DFT (LDA) run on CaFI (space group P63/mmc), (11-20) surface, 11.0 Å film finished: IP = 5.68 eV
DFT-PBEsol run on Co3Ag(100) (space group Pmmn), t_film = 4.1 Å finished: magnetization M = 1.37 Bohr magnetons per atom
DFT (r2SCAN) run on ZrHf3O8 (space group P2/m), Cl substituting for O (site 3 of 4), 1 in 16 (remark: doubtful) finished: substitution energy = 4.69 eV
SevenNet-0+D3(BJ) (machine-learned potential) run on BO2N (space group Pmm2) finished: cell volume per atom = 10.5 Å³ per atom
DFT-PBE run on MoGeSi (space group I4mm), (110) surface, 6.9 Å film finished: work function Φ = 4.18 eV
r2SCAN+rVV10 run on MoPt2, slab model of the (001) surface, thickness ~12 Å, Ag replacing the outermost Pt atoms finished: near-Fermi-level density of states (DOS, window half-width ≈ 0.2 eV) = 0.691 states/eV per atom
DFT-PBEsol run on PbAs2O6 (space group P-31m), Ti substituting for As, 1 in 6 finished: substitution energy = -3.92 eV
DFT-PBEsol run on Si3GeSn2 (space group I-4m2) finished: cell volume per atom = 25.0 Å³ per atom